Calculated properties

Crystal	Space group	Method	Remark	Net magnetic moment [μB per atom]
V4FeZn	P4/mmm	DFT (r2SCAN)	doubtful	0.0
B1 C1 Fe1 Sc1	P4/nmm	DFT-PBEsol	-	0.4